Simulation summary

crystal; space group; case; theory; vacuum work function [eV]
tetragonal SrIr2In2; P4/nmm; (100) face, 9.0 Å film; r2SCAN meta-GGA; 3.91